r²SCAN gives IrCr2SbO8 [#65] (+0.75% [001] uniaxial strain) (remark: doubtful) a V/N of 11 Å³ per atom.
PET-OMAD-S (machine-learned potential) predicts that CdHg3MgSe5 [Imm2] (at 4.5 GPa) has a V/N of 26 Å³ per atom.